Simulation summary

prereaction complex for gas-phase formation of AlH(CH3O)2 and CH4 from AlH(CH3O)(CH3) and CH3OH by protonolysis, 2S+1 = 1 by ωB97X-D3(BJ) → ΔS(298 K, 1 bar) relative to separated reactants -154.9 J/(mol K), q_Hirshfeld (first reactant fragment) -0.26 e
the reactant complex of the gas-phase insertion MoBr4 + SiF2 → Mo(SiBrF2)Br3, triplet by ωB97X-D3(BJ) → ΔS(298 K, 1 bar) relative to separated reactants -146.8 J/(mol K), r(Mo–F) for the extra bond linking the two reactants 2.30 Å, MBO of the extra Mo–F bond between the two reactants 0.20, q_Hirshfeld (first reactant fragment) 0.05 e, Nα − Nβ on the first reactant fragment 1.96
reactant complex of the gas-phase abstraction Cu(iPr-amd) + NH2 → Cu(CH3CH(CH3)NC(CH3)NC(CH3)CH3) + NH3, doublet; iPr-amd: N,N'-diisopropylacetamidinate by ωB97X-D3(BJ) → ΔS(298 K, 1 bar) relative to separated reactants -143.9 J/(mol K), r(Cu–N) for the extra bond linking the two reactants 1.78 Å, MBO of the extra Cu–N bond between the two reactants 1.07, N-N bond length, additional bond between the reaction partners 3.58 Å, Mayer bond index of the additional N–N bond between the reactant fragments 0.13, q_Hirshfeld (first reactant fragment) 0.24 e
an intermediate of the gas-phase ligand exchange ReCl5 + AlH(CH3)2 → ReHCl4 + Al(CH3)2Cl, triplet, with both the old and the new bonds, off the path by ωB97X-D3(BJ) → ΔS(298 K, 1 bar) relative to separated reactants -174.3 J/(mol K), r(Re–Al) for the extra bond linking the two reactants 2.97 Å, MBO of the extra Re–Al bond between the two reactants 0.18, q_Hirshfeld (first reactant fragment) -0.03 e, Nα − Nβ on the first reactant fragment 1.98
prereaction complex for gas-phase formation of NbCl3F2 and HCl from NbCl4F and HF by protonolysis, 2S+1 = 1 by ωB97X-D3(BJ) → ΔS(298 K, 1 bar) relative to separated reactants -115.8 J/(mol K), q_Hirshfeld (first reactant fragment) -0.12 e
reactant complex of the gas-phase insertion SiH(N(CH3)2)3 + SiCl2 → CH3N(CH3)Si(N(CH3)2)(SiHCl2)N(CH3)CH3, 2S+1 = 1 by ωB97X-D3(BJ) → ΔS(298 K, 1 bar) relative to separated reactants -193.3 J/(mol K), r(N–Si) for the extra bond linking the two reactants 2.04 Å, MBO of the extra N–Si bond between the two reactants 0.60, q_Hirshfeld (first reactant fragment) 0.31 e
entrance complex for the Al(CH3)2 + HF abstraction channel of the gas-phase F + AlH(CH3)2 reaction, doublet spin state by ωB97X-D3(BJ) → ΔS(298 K, 1 bar) relative to separated reactants -101.6 J/(mol K), r(Al–F) for the extra bond linking the two reactants 1.67 Å, MBO of the extra Al–F bond between the two reactants 1.03, q_Hirshfeld (first reactant fragment) 0.32 e, Nα − Nβ on the first reactant fragment 0.98
an intermediate of the gas-phase ligand exchange NbHCl4 + BH3 → NbH2Cl3 + BH2Cl, singlet, with both the old and the new bonds by ωB97X-D3(BJ) → ΔS(298 K, 1 bar) relative to separated reactants -154.3 J/(mol K), r(Nb–B) for the extra bond linking the two reactants 2.33 Å, MBO of the extra Nb–B bond between the two reactants 0.41, r(Nb–H) for the extra bond linking the two reactants 2.14 Å, MBO of the extra Nb–H bond between the two reactants 0.21, q_Hirshfeld (first reactant fragment) 0.12 e
the reactant complex of the gas-phase protolysis WOF4 + CH3SH → WO(CH3S)F3 + HF, singlet by ωB97X-D3(BJ) → ΔS(298 K, 1 bar) relative to separated reactants -149.6 J/(mol K), q_Hirshfeld (first reactant fragment) -0.23 e
reactant complex of the gas-phase ligand exchange MoCp(CO)2(NO) + Al(CH3)3 → Mo(CH3)(CO)2(NO) + Al(CH3)2Cp, 2S+1 = 1 by ωB97X-D3(BJ) → ΔS(298 K, 1 bar) relative to separated reactants -180.3 J/(mol K), r(O–Al) for the extra bond linking the two reactants 2.08 Å, MBO of the extra O–Al bond between the two reactants 0.36, q_Hirshfeld (first reactant fragment) 0.28 e
an intermediate of the gas-phase ligand exchange Ta((CH3)3CN)(N(CH3)2)3 + SiH2I2 → Ta((CH3)3CN)(N(CH3)2)2I + SiH2IN(CH3)2, singlet, with both the old and the new bonds by ωB97X-D3(BJ) → ΔS(298 K, 1 bar) relative to separated reactants -203.8 J/(mol K), q_Hirshfeld (first reactant fragment) 0.16 e
entrance complex for the Al(CH3)2 + HBr abstraction channel of the gas-phase Br + AlH(CH3)2 reaction, doublet spin state by ωB97X-D3(BJ) → ΔS(298 K, 1 bar) relative to separated reactants -98.9 J/(mol K), r(Al–Br) for the extra bond linking the two reactants 2.28 Å, MBO of the extra Al–Br bond between the two reactants 1.07, q_Hirshfeld (first reactant fragment) 0.24 e, Nα − Nβ on the first reactant fragment 0.96
entrance complex for the RuH(PF3)4 + H2 abstraction channel of the gas-phase H + RuH2(PF3)4 reaction, doublet spin state by ωB97X-D3(BJ) → ΔS(298 K, 1 bar) relative to separated reactants -55.4 J/(mol K), q_Hirshfeld (first reactant fragment) -0.01 e, Nα − Nβ on the first reactant fragment 0.02
intermediate in the gas-phase ligand-exchange reaction NiCl2 + Al(C2H5)3 → Ni(C2H5)Cl + Al(C2H5)2Cl, S = 1, with both the original and the newly formed bonds by ωB97X-D3(BJ) → ΔS(298 K, 1 bar) relative to separated reactants -173.6 J/(mol K), r(Ni–Al) for the extra bond linking the two reactants 2.29 Å, MBO of the extra Ni–Al bond between the two reactants 0.31, r(Ni–C) for the extra bond linking the two reactants 2.19 Å, MBO of the extra Ni–C bond between the two reactants 0.48, q_Hirshfeld (first reactant fragment) -0.20 e
pre-reaction complex of the gas-phase insertion SnCl2 + GeH2 → Sn(GeH2Cl)Cl, 2S+1 = 1 by ωB97X-D3(BJ) → ΔS(298 K, 1 bar) relative to separated reactants -151.0 J/(mol K), r(Sn–H) for the extra bond linking the two reactants 2.01 Å, MBO of the extra Sn–H bond between the two reactants 0.39, q_Hirshfeld (first reactant fragment) 0.02 e
reactant complex of the gas-phase addition Mo((CH3)3CN)2(N(CH3)2)2 + N2H4 → Mo((CH3)3CNH)((CH3)3CN)(N(CH3)2)2(NH2NH), 2S+1 = 1 by ωB97X-D3(BJ) → ΔS(298 K, 1 bar) relative to separated reactants -164.2 J/(mol K), q_Hirshfeld (first reactant fragment) 0.05 e
prereaction complex for gas-phase formation of W(NH2)4Br and HBr from W(NH2)3Br2 and NH3 by protonolysis, doublet spin state by ωB97X-D3(BJ) → ΔS(298 K, 1 bar) relative to separated reactants -144.2 J/(mol K), q_Hirshfeld (first reactant fragment) -0.22 e, Nα − Nβ on the first reactant fragment 1.00
reactant complex of the gas-phase ligand exchange Cu(hfac)(vtms) + BH3 → CuH(vtms) + BH2OC(CF3)(CHC(CF3)(O)), singlet; hfac: hexafluoroacetylacetonate, vtms: vinyltrimethylsilane, SiC5H12 by ωB97X-D3(BJ) → ΔS(298 K, 1 bar) relative to separated reactants -155.2 J/(mol K), r(C–B) for the extra bond linking the two reactants 1.75 Å, MBO of the extra C–B bond between the two reactants 0.65, q_Hirshfeld (first reactant fragment) 0.37 e
reactant complex of the gas-phase ligand exchange Ni(acac)2 + SiH2I2 → Ni(acac)I + SiH2IOC(CH3)(CHC(CH3)(O)), triplet; acac: acetylacetonate by ωB97X-D3(BJ) (ωB97X-V for some structures) (remark: a ground state's spin is unsure) → ΔS(298 K, 1 bar) relative to separated reactants -173.6 J/(mol K)
prereaction complex for gas-phase formation of RuO(NH2)3F and HF from RuO(NH2)2F2 and NH3 by protonolysis, 2S+1 = 1 by ωB97X-D3(BJ) → ΔS(298 K, 1 bar) relative to separated reactants -109.5 J/(mol K), q_Hirshfeld (first reactant fragment) -0.07 e
product complex of the gas-phase ligand exchange Sn(N(CH3)2)4 + Al(CH3)3 → Sn(N(CH3)2)3(CH3) + Al(N(CH3)2)(CH3)2, 2S+1 = 1 by ωB97X-D3(BJ) → ΔS(298 K, 1 bar) relative to separated reactants -225.9 J/(mol K), r(N–Al) for the extra bond linking the two reactants 1.96 Å, MBO of the extra N–Al bond between the two reactants 0.58, q_Hirshfeld (first reactant fragment) 0.11 e
pre-reactive complex for gas-phase ligand exchange between TaHI4 and BH3 to form TaH2I3 and BH2I, 2S+1 = 1 by ωB97X-D3(BJ) → ΔS(298 K, 1 bar) relative to separated reactants -167.9 J/(mol K), r(Ta–B) for the extra bond linking the two reactants 2.20 Å, MBO of the extra Ta–B bond between the two reactants 0.69, r(Ta–H) for the extra bond linking the two reactants 1.99 Å, MBO of the extra Ta–H bond between the two reactants 0.33, r(H–B) for the extra bond linking the two reactants 1.26 Å
prereaction complex for gas-phase formation of Ti(CH3CH2O)Br3 and HBr from TiBr4 and CH3CH2OH by protonolysis, 2S+1 = 1 by ωB97X-D3(BJ) → ΔS(298 K, 1 bar) relative to separated reactants -146.9 J/(mol K), q_Hirshfeld (first reactant fragment) -0.21 e
intermediate in the gas-phase protonolysis reaction W(NH2)3Cl3 + NH3 → W(NH2)4Cl2 + HCl, singlet state, with the old H-N and the new W-N as its only reacting bonds by ωB97X-D3(BJ) → ΔS(298 K, 1 bar) relative to separated reactants -143.1 J/(mol K), q_Hirshfeld (first reactant fragment) -0.22 e
intermediate in the gas-phase ligand-exchange reaction TaH2I3 + BH3 → TaH3I2 + BH2I, singlet state, old and new bonds both present by ωB97X-D3(BJ) → ΔS(298 K, 1 bar) relative to separated reactants -159.2 J/(mol K), r(Ta–B) for the extra bond linking the two reactants 2.31 Å, MBO of the extra Ta–B bond between the two reactants 0.44, r(Ta–H) for the extra bond linking the two reactants 2.01 Å, MBO of the extra Ta–H bond between the two reactants 0.29, q_Hirshfeld (first reactant fragment) 0.09 e
reactant complex of the gas-phase silylation Cu(dmap)2 + SiH2Cl2 → Cu(SiHCl2)(dmap) + Hdmap, doublet; Hdmap: 1-dimethylamino-2-propanol, dmap: 1-dimethylamino-2-propoxide by ωB97X-D3(BJ) → ΔS(298 K, 1 bar) relative to separated reactants -186.6 J/(mol K), r(Cu–Cl) for the extra bond linking the two reactants 2.61 Å, MBO of the extra Cu–Cl bond between the two reactants 0.27, r(O–Si) for the extra bond linking the two reactants 1.90 Å, MBO of the extra O–Si bond between the two reactants 0.56, q_Hirshfeld (first reactant fragment) 0.33 e
prereaction complex for gas-phase formation of PtF2(CO)2 and CH4 from Pt(CH3)F(CO)2 and HF by protonolysis, 2S+1 = 1 by ωB97X-D3(BJ) → ΔS(298 K, 1 bar) relative to separated reactants -122.5 J/(mol K), r(F–H) for the extra bond linking the two reactants 1.51 Å, MBO of the extra F–H bond between the two reactants 0.14, q_Hirshfeld (first reactant fragment) 0.15 e
intermediate in the gas-phase ligand-exchange reaction Hf(CH3)Cl3 + Al(CH3)3 → Hf(CH3)2Cl2 + Al(CH3)2Cl, singlet state, old and new bonds both present by ωB97X-D3(BJ) → ΔS(298 K, 1 bar) relative to separated reactants -187.8 J/(mol K), r(Hf–Al) for the extra bond linking the two reactants 2.78 Å, MBO of the extra Hf–Al bond between the two reactants 0.16, r(Hf–C) for the extra bond linking the two reactants 2.62 Å, MBO of the extra Hf–C bond between the two reactants 0.35, q_Hirshfeld (first reactant fragment) -0.12 e
IrH(PF3)3···NH3 precursor complex on the gas-phase oxidative-addition pathway to IrH2(NH2)(PF3)3, 2S+1 = 1 by ωB97X-D3(BJ) → ΔS(298 K, 1 bar) relative to separated reactants -167.5 J/(mol K), q_Hirshfeld (first reactant fragment) -0.28 e
the product complex of the gas-phase ligand exchange Ta(CH3)2F3 + Al(CH3)3 → Ta(CH3)3F2 + Al(CH3)2F, singlet by ωB97X-D3(BJ) → ΔS(298 K, 1 bar) relative to separated reactants -190.2 J/(mol K), r(F–Al) for the extra bond linking the two reactants 1.84 Å, MBO of the extra F–Al bond between the two reactants 0.52, q_Hirshfeld (first reactant fragment) -0.01 e
prereaction complex for gas-phase formation of Rh(OOH)F5 and HF from RhF6 and H2O2 by protonolysis, quartet PES by ωB97X-D3(BJ) → ΔS(298 K, 1 bar) relative to separated reactants -138.8 J/(mol K), r(F–H) for the extra bond linking the two reactants 1.29 Å, MBO of the extra F–H bond between the two reactants 0.32, q_Hirshfeld (first reactant fragment) -0.35 e, Nα − Nβ on the first reactant fragment 2.00
the reactant complex of the gas-phase protolysis Mo(OH)3F3 + H2O → Mo(OH)4F2 + HF, singlet by ωB97X-D3(BJ) → ΔS(298 K, 1 bar) relative to separated reactants -131.0 J/(mol K), r(H–O) for the extra bond linking the two reactants 1.60 Å, MBO of the extra H–O bond between the two reactants 0.18, q_Hirshfeld (first reactant fragment) -0.12 e